DFT results

DD-PBE0 on HSE06 geometries run on 3C-carborundum, defect pair of a C-on-Si antisite and a N-on-C substitution, 3C polytype, charge 0, spin 1/2, about C3v symmetry, nucleus: C with 1 C at 1.56 Å and 3 Si at 1.91 to 1.94 Å, 1.56 Å from the atom with the most spin, mean of 3 alike finished: carbon-13 contact hyperfine coupling = -11.0 MHz, dipolar ¹³C hyperfine coupling constant T (A∥ = a_iso + 2T) = 0.99 MHz, spin-up minus spin-down electron count in the atom's Voronoi cell = 0.012 electrons